DFT results

Crystal  Space group  experiment  Theory  Remark  Enthalpy of formation [eV atom⁻¹]
PdTe$_{5}$  P2/m  -  SCAN  doubtful: it includes the strain energy of another functional's geometry  -0.17
Mg$_{2}$NbPd$_{3}$  P4/mmm  -  optB86b-vdW  -  -0.56
ZnTa2N4  Fd-3m  -  r²SCAN+D3(BJ)-ATM  -  -1.02
ordered Cd$_{0.5}$Hg$_{0.5}$Se  Cm  -  DFT (PBEsol)  -  -0.38
NaTlZnS$_{2}$  C2/m  -  DFT-LDA  -  -0.81
Ca$_{2}$AlTaO$_{6}$  Fm$\bar{3}$m  -  r2SCAN meta-GGA  -  -3.36
ScAgCr2O8  I-4m2  -  HSE06 hybrid DFT  -  -1.67
ordered Cs$_{0.5}$Na$_{0.5}$MgAs$_{0.25}$P$_{0.75}$  I4mm  -  MS2  doubtful: it includes the strain energy of another functional's geometry  -0.68
IrPt$_{4}$Al$_{5}$  P4/m  -  PET-MAD-S 1.6 (machine-learned potential)  -  -1.00
TiTaP  Pmmn  -  rVV10  doubtful: it includes the strain energy of another functional's geometry  -0.64
WNbCu3Al3  P4mm  -  PET-OMAD-S (machine-learned potential)  -  0.01
BAl2As3  P3m1  -  HSE06 hybrid DFT  doubtful: it includes the strain energy of another functional's geometry  -0.25
Zr6In3C2As  Cm  -  MACE-MPA-0 (machine-learned potential)  -  -0.64
AsTaO$_{4}$  I4$_{1}$/a  -  HSE06 hybrid DFT  -  -1.84
zinc metasilicate  C2/m  ZnSiO3 (phase not stated): formation enthalpy = -306.95 kcal/mol (298 K)  mBEEF  doubtful: it includes the strain energy of another functional's geometry  -2.27
MgLaZn$_{2}$Ge$_{2}$  P$\bar{3}$m1  -  HSE06 hybrid DFT  doubtful: it includes the strain energy of another functional's geometry  -0.47
ordered Mo$_{0.75}$W$_{0.25}$N$_{2}$  P$\bar{6}$m2  -  RPA@r²SCAN  -  -0.21
NbVS$_{5}$  P2$_{1}$/m  -  optB88-vdW  doubtful: it includes the strain energy of another functional's geometry  -0.79
ordered Hf$_{0.5}$Ti$_{0.5}$Se$_{2}$  P2$_{1}$  -  r2SCAN meta-GGA  -  -1.24
ZrGaInAl  Pmmm  -  DFT (PBEsol)  -  -0.37
half-Heusler ZrPtSn  -  -  MS2  -  -1.12
CsAuC$_{2}$  P4/mmm  -  DFT (PBEsol)  -  0.27
NbWMo$_{2}$  P4/mmm  -  MACE-MPA-0 (machine-learned potential)  -  -0.09
La2OSeF2  R-3m  -  DFT (PBEsol)  -  -3.46